Calculated properties

We ran ωB97M-V/SMD//B3LYP-D4 on the scission of the Si-N bond of Si(NH₂)₂F-NHSiH₃ (a Si3N4 model cluster) by HF₂⁻ in aqueous solution (6 additional explicit water molecules, 1 M etchant, associative mechanism) (remark: this method missed its lab check; probably overstates the barrier, as another protonated group would leave first; ωB97M-V's Si-N barriers are far below those from measured etch rates) and found that its gas-phase electronic contribution to the activation free energy at 25 °C is 77.1 kJ mol⁻¹, its ΔΔG‡_solv (continuum model, 25 °C) is -6.7 kJ mol⁻¹, its zero-point vibrational energy (ZPVE) contribution to the Gibbs energy of activation at 25 °C is -14.8 kJ mol⁻¹, its thermal enthalpy contribution to the Gibbs free energy of activation at 25 °C is -2.5 kJ mol⁻¹ and its −TΔ‡S (25 °C) is 4.4 kJ mol⁻¹.
We ran DFT-r2SCAN on an O atom (bonded to 2 In and 2 Zn; 3.29 Å from the defect) at interstitial H (charge -1; as a hydroxyl; nearest metals Zn at 2.4 Å, Zn at 2.5 Å, In at 2.7 Å, Zn at 2.9 Å and Zn at 3.3 Å) in amorphous In-Ga-Zn-O (In:Ga:Zn = 5:1:6) (remark: such values missed their lab check; a learned potential made the glass; it may ionize in a larger cell; metals trap two of the electrons, and in HSE06 such forms are almost never as stable as charge +1) and found that its nuclear quadrupole coupling constant C_Q of ¹⁷O is 1.97 MHz and its quadrupole asymmetry parameter η is 0.56.
When the reaction Mo(cyclo[C(CHCH3)CHCHCHCH])(EtCp)* → Mo(EtCp)* + cyclo[C(CHCH3)CHCHCHCH]* on Mo(110) is calculated with rev-vdW-DF2 (remark: this method missed its lab check), the forward barrier Ea,fwd, referenced to the adsorbed reactant is 0.56 eV.
When gaseous Zn(OH)(Me-amd) (name: (N,N'-dimethylacetamidinato)(hydroxo)zinc) is calculated with ωB97X-D3(BJ), the internuclear separation R(Zn–O) is 1.804 Å, the Zn–N distance (center to ligand) is 2.020 Å, the N-Zn-N bond angle is 66 °, the minimum bond angle θ(N–Zn–O) is 143 ° and the maximum N-Zn-O angle is 150 °.
We ran CCSD(T)//PBE0-D3(BJ) on the gas-phase reaction MoCpH(CO)3 + NH3 → MoH(NH2)(CO)3 + CpH (remark: not checked against measurements; the saddle lies below the separated products; the barrier from the reactants' complex may be much higher) and found that its ΔH‡ (298 K), one step, relative to separated reactants is 208.1 kJ mol⁻¹.
When the gas-phase dissociation Ta(tBu)F4 → TaF4 + tBu is calculated with B2GP-PLYP-D3(BJ)//ωB97X-D3(BJ) (remark: not checked against measurements), the bond cleavage energy at 0 K is 2.75 eV.
We ran PBEsol (partly with r²SCAN force constants) + T-matrix and Boltzmann transport on the point defect Bi_Si in 4H-silicon carbide (4H structure, h site of the Si sublattice, defect charge +1, scattering by free carriers omitted, mean over directions) (remark: the same calculation in r2SCAN missed its lab check on dopants that give free carriers; the defect's scattering is probably a little low; from a small supercell, whose images affect the defect strongly) and found that its threshold defect concentration (10% decrease in lattice thermal conductivity κ_lat, 300 K) is 8.4e+17 per cm³ and its threshold defect concentration (50% decrease in lattice thermal conductivity κ_lat, 300 K) is 2.7e+19 per cm³.
When an O atom (bonded to C, and to Al of the surface; one of 2 alike) of intact adsorbed Cr(CO)6 on clean (110)-oriented NiAl surface (surface coverage 1.08 nm⁻²) is calculated with r²SCAN ΔSCF on r²SCAN+rVV10 geometries (remark: not checked against measurements; at best metastable, as a reacted form is lower), the O 1s binding energy shift relative to O bonded to C in gas-phase Cr(CO)₆ (work function of the adsorbate-free surface added) is -3.43 eV, the initial-state part of BE(O 1s) + Φ(adsorbate-free surface) − BE(1s of C-bonded O in Cr(CO)₆ gas) is -0.51 eV and the electronic relaxation part of the work-function-corrected oxygen 1s XPS shift vs. O attached to C in Cr(CO)₆ vapour (Φ of the adsorbate-free surface added) is -2.92 eV.